{"formula": "orthorhombic RuNb11", "sg": "#71", "case": "uniaxial strain ε = -3% along [010]", "xc": "DFT (r2SCAN)", "mean atomic volume [Å³ per atom]": 17}
{"formula": "tetragonal RhRu2Fe", "sg": "#119", "xc": "DFT (LDA)", "remark": "not the ground state", "net magnetization [μ_B/atom]": 0.0}
{"formula": "hexagonal Ir2B3", "sg": "#194", "xc": "HSE03", "remark": "without LO-TO splitting", "ω_max(Γ) [cm⁻¹]": 684}
{"formula": "tetragonal Ag5MgSr", "sg": "#119", "case": "under biaxial strain of +0.5% in the (001) plane", "xc": "DFT (PBEsol)", "calculated E_gap [eV]": 0.0}
{"formula": "wolframite-type nickel(II) molybdate", "sg": "#13", "case": "[010] axis strained by +1.6%, remaining dimensions unchanged", "xc": "DFT (r2SCAN)", "net magnetization [μ_B/atom]": 0.3}
{"formula": "cubic Co2TiZr", "sg": "#225", "case": "under biaxial strain of -1.6% in the (111) plane", "xc": "DFT (LDA)", "net magnetization [μ_B/atom]": 0.0}
{"formula": "monoclinic ZnAgCu3", "sg": "#15", "xc": "DFT (r2SCAN)", "avg. NN distance at the Ag site (12 neighbors) [Å]": 2.655}
{"formula": "monoclinic NbMo2VO8", "sg": "#10", "case": "under biaxial strain of -0.5% in the (100) plane", "xc": "DFT (PBEsol)", "mean atomic volume [Å³ per atom]": 11}
{"formula": "cubic neon (Ne)", "sg": "#225", "xc": "HSE06+D3", "remark": "doubtful: two programs disagree under rVV10", "mean atomic volume [Å³ per atom]": 18}
{"formula": "orthorhombic PdNaCsSe2", "sg": "#44", "xc": "DFT (PBEsol)", "me* [m₀]": 0.60}
{"formula": "monoclinic NbTaAl2O8", "sg": "#8", "xc": "SevenNet-0+D3(BJ) (machine-learned potential)", "lowest optical phonon frequency at Γ (imaginary shown as negative) [cm⁻¹]": 96.12}
{"formula": "cubic AlYLaMg", "sg": "#215", "xc": "HSE03", "remark": "doubtful: it includes the strain energy of another functional's geometry", "energy per atom referenced to the F-43m atomic arrangement [meV atom⁻¹]": 18.34}
{"formula": "triclinic C18H12AuS12", "sg": "#2", "xc": "HSE06+D3(BJ)", "calculated E_gap [eV]": 0.0}
{"formula": "Sn2H2Cl4", "sg": "P21/c", "case": "+1% biaxial strain in the (001) plane", "xc": "vdW-DF3-opt1", "calculated E_gap [eV]": 3.1}
{"formula": "rhombohedral AlRu4Nb2Ti", "sg": "#160", "case": "ordered, space group R3m, 25% unlike pairs", "xc": "SG4", "remark": "doubtful: it includes the strain energy of another functional's geometry", "total energy minus that of the R-3m configuration in which 100% of pairs are unlike [meV atom⁻¹]": 9.668}
{"formula": "trigonal Si5Ge6C", "sg": "#156", "xc": "DFT (PBEsol)", "mean atomic volume [Å³ per atom]": 20}